## CaMg3Ta2N6 (P1)
DFT (r2SCAN) results
average electron effective mass: 1.22 m₀

## CsK3H4 (cesium potassium hydride) (I4/mmm)
DFT (r2SCAN) results
average electron effective mass: 0.53 m₀